First-principles data

Within BEEF-vdW on rescaled rev-vdW-DF2 geometries, B in place of one Si atom 3.3 Å below the Ni/Si-terminated NiSi(010) surface (axes b < a < c) (remark: the same calculation in rev-vdW-DF2 missed its lab check on pure metals) is found to have a substitution energy (B taken from gaseous BH3 minus 3/2 H2, Si returned to solid Si) of 0.36 eV and a segregation energy (from the like site 5.0 Å deep, negative if this site is favored) of 0.04 eV. Si-terminated TaSi2(10-12) with one Ta atom 1.2 Å below the surface replaced by Sb (Sb relaxes off the site) was studied in r2SCAN+rVV10 on rescaled rev-vdW-DF2 geometries (remark: the same calculation in rev-vdW-DF2 missed its lab check on pure metals), where its substitution energy (Sb taken from gaseous SbH3 minus 3/2 H2, Ta returned to solid Ta) equals 0.63 eV. P_Ti in TiSi(210) (Si/Ti-terminated, site depth 0.8 Å) (axes b < c < a, P relaxes off the site) was studied in rev-vdW-DF2 (remark: this method missed its lab check on pure metals), where its substitution energy (P taken from gaseous PH3 minus 3/2 H2, Ti returned to solid Ti) equals 2.12 eV and its segregation energy (from the like site 5.1 Å deep, negative if this site is favored) equals -1.05 eV. Within BEEF-vdW on rescaled rev-vdW-DF2 geometries, a single Ta-for-Si substitution in the terminating Co/Si plane of CoSi(100) (remark: the same calculation in rev-vdW-DF2 missed its lab check on pure metals; the clean slab may be magnetic) is found to have a substitution energy (Ta taken from solid Ta, Si returned to solid Si) of 1.19 eV. Within r2SCAN+rVV10 on rescaled rev-vdW-DF2 geometries, a single Rh-for-Al substitution 2.1 Å under the mixed Al–Ni termination of NiAl(110) (remark: the same calculation in rev-vdW-DF2 missed its lab check on pure metals) is found to have a substitution energy (Rh taken from solid Rh, Al returned to solid Al) of 1.36 eV and a segregation energy (from the like site 4.2 Å deep, negative if this site is favored) of 0.05 eV. Within RPBE on rescaled rev-vdW-DF2 geometries, the W(110) slab with a single As-for-W substitution at 4.4 Å depth (remark: the same calculation in rev-vdW-DF2 missed its lab check on pure metals) is found to have a substitution energy (As taken from gaseous AsH3 minus 3/2 H2, W returned to solid W) of 1.36 eV. Within rev-vdW-DF2, the Pt_Mo substitutional defect in the outermost plane of the stepped Mo(321) facet (remark: this method missed its lab check on pure metals) is found to have a substitution energy (Pt taken from solid Pt, Mo returned to solid Mo) of -1.15 eV and a segregation energy (from the like site 4.0 Å deep, negative if this site is favored) of -1.43 eV. Sb in place of one Si atom 1.9 Å below the Si-terminated PtSi(011) surface (axes b < a < c) was studied in r2SCAN+rVV10 on rescaled rev-vdW-DF2 geometries (remark: the same calculation in rev-vdW-DF2 missed its lab check on pure metals; run without spin, though it may be magnetic; metastable, as the impurity lies lower away from the site), where its substitution energy (Sb taken from gaseous SbH3 minus 3/2 H2, Si returned to solid Si) equals 0.04 eV and its segregation energy (from the like site 5.1 Å deep, negative if this site is favored) equals -0.22 eV. a single Mo_Rh defect on a site 2.2 Å under the stepped (211) surface of Rh was studied in r2SCAN+rVV10 on rescaled rev-vdW-DF2 geometries (remark: the same calculation in rev-vdW-DF2 missed its lab check on pure metals; the slab may have a lower magnetic state), where its substitution energy (Mo taken from solid Mo, Rh returned to solid Rh) equals -1.19 eV and its segregation energy (from the like site 4.5 Å deep, negative if this site is favored) equals -0.35 eV. a single Sn-for-Co substitution 3.8 Å under the mixed Co–Si termination of CoSi2(110) was studied in rev-vdW-DF2 (remark: this method missed its lab check on pure metals), where its substitution energy (Sn taken from solid α-Sn, Co returned to ferromagnetic solid Co) equals 3.83 eV. a substitutional Ir atom in the top layer of Cu(111) was studied in rev-vdW-DF2 (remark: this method missed its lab check on pure metals), where its substitution energy (Ir taken from solid Ir, Cu returned to solid Cu) equals 0.59 eV and its segregation energy (from the like site 4.1 Å deep, negative if this site is favored) equals 0.36 eV. Within PBEsol on r2SCAN geometries, Cu_W in a-Ni55W45 (mean over sites) (remark: not checked against measurements; a learned potential made the glass; only 1 site gave a value) is found to have a substitution energy (against bulk Cu and bulk W) of 0.67 eV. the tetragonal MoSi2(110) surface (Mo/Si-terminated) containing one Zn-on-Si point defect at a depth of 4.5 Å was studied in r2SCAN+rVV10 on rescaled rev-vdW-DF2 geometries (remark: the same calculation in rev-vdW-DF2 missed its lab check on pure metals), where its substitution energy (Zn taken from solid Zn, Si returned to solid Si) equals 1.22 eV. Mg_Co in CoAl(110) (Al/Co-terminated, site depth 0.2 Å) (Mg relaxes off the site) was studied in r2SCAN+rVV10 on rescaled rev-vdW-DF2 geometries (remark: the same calculation in rev-vdW-DF2 missed its lab check on pure metals; the slab may have a lower magnetic state), where its substitution energy (Mg taken from solid Mg, Co returned to ferromagnetic solid Co) equals -0.18 eV and its segregation energy (from the like site 4.1 Å deep, negative if this site is favored) equals -2.72 eV. the Ta(110) slab with a single S-for-Ta substitution at 2.2 Å depth was studied in RPBE on rescaled rev-vdW-DF2 geometries (remark: the same calculation in rev-vdW-DF2 missed its lab check on pure metals), where its substitution energy (S taken from gaseous H2S minus H2, Ta returned to solid Ta) equals 0.55 eV and its segregation energy (from the like site 4.6 Å deep, negative if this site is favored) equals -0.13 eV. I_Sc in Al3Sc(111) (Al/Sc-terminated, site depth 2.6 Å) (I relaxes off the site) was studied in BEEF-vdW on rescaled rev-vdW-DF2 geometries (remark: the same calculation in rev-vdW-DF2 missed its lab check on pure metals; metastable, as a structure with a displaced host atom lies lower), where its substitution energy (I taken from gaseous HI minus ½ H2, Sc returned to solid Sc) equals 3.51 eV and its segregation energy (from the like site 4.9 Å deep, negative if this site is favored) equals -2.00 eV. C substituting for one Si atom at a depth of 4.5 Å in Si-terminated IrSi(011) (axes b < a < c) was studied in r2SCAN+rVV10 on rescaled rev-vdW-DF2 geometries (remark: the same calculation in rev-vdW-DF2 missed its lab check on pure metals), where its substitution energy (C taken from gaseous CH4 minus 2 H2, Si returned to solid Si) equals 5.43 eV. Within r2SCAN+rVV10 on rescaled rev-vdW-DF2 geometries, Ga substituting for one Al atom at a depth of 4.7 Å in Al-terminated θ-CuAl2(001) (remark: the same calculation in rev-vdW-DF2 missed its lab check on pure metals) is found to have a substitution energy (Ga taken from gaseous GaH3 minus 3/2 H2, Al returned to solid Al) of -1.31 eV. Zn_Ir in IrAl(110) (Al/Ir-terminated, site depth 4.4 Å) was studied in RPBE on rescaled rev-vdW-DF2 geometries (remark: the same calculation in rev-vdW-DF2 missed its lab check on pure metals), where its substitution energy (Zn taken from solid Zn, Ir returned to solid Ir) equals 1.97 eV. I in place of one Ti atom in the top plane of the Si/Ti-terminated C54-TiSi2(131) surface (axes a < b < c, I relaxes off the site) was studied in BEEF-vdW on rescaled rev-vdW-DF2 geometries (remark: the same calculation in rev-vdW-DF2 missed its lab check on pure metals; metastable, as the impurity lies lower away from the site), where its substitution energy (I taken from gaseous HI minus ½ H2, Ti returned to solid Ti) equals 0.30 eV. Within r²SCAN, Nb on Ta's site in amorphous Ru50Ta50 (mean over sites) (remark: not checked against measurements; a learned potential made the glass; only 2 sites gave a value) is found to have a substitution energy (against bulk Nb and bulk Ta) of 0.05 eV. Ru occupying a single Si vacancy 3.1 Å below the δ-Ni2Si(100) surface with Ni termination (axes b < a < c) was studied in BEEF-vdW on rescaled rev-vdW-DF2 geometries (remark: the same calculation in rev-vdW-DF2 missed its lab check on pure metals; the clean slab may be magnetic; a whole plane shifted sideways, so it may depend on the slab's size), where its substitution energy (Ru taken from solid Ru, Si returned to solid Si) equals 2.90 eV. Zr substituting for one Si atom at a depth of 1.4 Å in Si-terminated NiSi2(111) was studied in BEEF-vdW on rescaled rev-vdW-DF2 geometries (remark: the same calculation in rev-vdW-DF2 missed its lab check on pure metals; a host atom moved far off its site), where its substitution energy (Zr taken from solid Zr, Si returned to solid Si) equals 0.34 eV and its segregation energy (from the like site 4.6 Å deep, negative if this site is favored) equals 0.18 eV. Mo in place of one Ti atom in the top plane of the Ti(0001) surface was studied in RPBE on rescaled rev-vdW-DF2 geometries (remark: the same calculation in rev-vdW-DF2 missed its lab check on pure metals; magnetic, but relaxed without spin), where its substitution energy (Mo taken from solid Mo, Ti returned to solid Ti) equals 0.22 eV. Ge in place of one Pd atom in the top plane of the Pd(100) surface was studied in BEEF-vdW on rescaled rev-vdW-DF2 geometries (remark: the same calculation in rev-vdW-DF2 missed its lab check on pure metals), where its substitution energy (Ge taken from solid Ge, Pd returned to solid Pd) equals -1.86 eV and its segregation energy (from the like site 3.9 Å deep, negative if this site is favored) equals -0.22 eV. N replacing one Rh atom at a depth of 0.5 Å in Si-terminated RhSi(011) (MnP structure) (axes b < a < c, N relaxes off the site) was studied in RPBE on rescaled rev-vdW-DF2 geometries (remark: the same calculation in rev-vdW-DF2 missed its lab check on pure metals), where its substitution energy (N taken from gaseous NH3 minus 3/2 H2, Rh returned to solid Rh) equals 3.27 eV and its segregation energy (from the like site 3.3 Å deep, negative if this site is favored) equals -0.47 eV. Si-terminated Mo3Si(110) with one Mo atom 2.4 Å below the surface replaced by Cu was studied in r2SCAN+rVV10 on rescaled rev-vdW-DF2 geometries (remark: the same calculation in rev-vdW-DF2 missed its lab check on pure metals), where its substitution energy (Cu taken from solid Cu, Mo returned to solid Mo) equals 1.43 eV and its segregation energy (from the like site 4.1 Å deep, negative if this site is favored) equals -0.43 eV. the Nb(110) slab with a single I-for-Nb substitution at 4.6 Å depth was studied in RPBE on rescaled rev-vdW-DF2 geometries (remark: the same calculation in rev-vdW-DF2 missed its lab check on pure metals), where its substitution energy (I taken from gaseous HI minus ½ H2, Nb returned to solid Nb) equals 1.65 eV. Within r²SCAN, Sn_W in a-W4N (mean over sites) (remark: not checked against measurements; a learned potential made the glass) is found to have a substitution energy (against bulk Sn and bulk W) of 1.05 eV. a single W-for-Al substitution 4.3 Å under the mixed Al–Rh termination of RhAl(110) was studied in RPBE on rescaled rev-vdW-DF2 geometries (remark: the same calculation in rev-vdW-DF2 missed its lab check on pure metals), where its substitution energy (W taken from solid W, Al returned to solid Al) equals 3.25 eV. Within BEEF-vdW on rescaled rev-vdW-DF2 geometries, Ni substituting for one Al atom at a depth of 1.1 Å in Al-terminated Al3Ta(110) (remark: the same calculation in rev-vdW-DF2 missed its lab check on pure metals) is found to have a substitution energy (Ni taken from ferromagnetic solid Ni, Al returned to solid Al) of 0.45 eV and a segregation energy (from the like site 4.0 Å deep, negative if this site is favored) of -0.15 eV. Within RPBE on rescaled rev-vdW-DF2 geometries, one Si atom filling a single Al vacancy in the top atomic layer of the Al-terminated (110) facet of Al3Ti (remark: the same calculation in rev-vdW-DF2 missed its lab check on pure metals) is found to have a substitution energy (Si taken from solid Si, Al returned to solid Al) of -0.29 eV and a segregation energy (from the like site 5.4 Å deep, negative if this site is favored) of -0.16 eV.